First-principles data

r2SCAN meta-GGA gives tetragonal Ta4HfAs4 (I4/m) a compression modulus of 126 GPa. r2SCAN+rVV10 gives Ca4Mg3Al5 (P63/mmc) a compression modulus of 47 GPa. r2SCAN meta-GGA gives orthorhombic Mo5B6 (Cmmm) a compression modulus of 324 GPa. DFT (PBEsol) gives cubic Hg3Zr (Pm-3m) a compression modulus of 103 GPa. r2SCAN+rVV10 predicts that cubic Pt2AgSe4 (Fd-3m) has a compression modulus of 88 GPa. r2SCAN+U predicts that monoclinic FeMnY2O6 (P21/c) has a compression modulus of 179 GPa. r2SCAN meta-GGA predicts that cubic Zr31AlN32 (Pm-3m) has a compression modulus of 263 GPa. r2SCAN meta-GGA predicts that Ca3La2Ag3SbF18 (P3) has a compression modulus of 74 GPa. r2SCAN meta-GGA predicts that monoclinic Ca3SiO4Cl2 (P21/c) has a compression modulus of 45 GPa. r2SCAN meta-GGA predicts that tetragonal Sc2AsSe (I41/amd) has a compression modulus of 89 GPa. r2SCAN+rVV10 predicts that monoclinic Ba3Rb2I8 (C2/m) has a compression modulus of 10 GPa. DFT (PBEsol) gives Ta4Mo3Ir (Im-3m) a compression modulus of 263 GPa.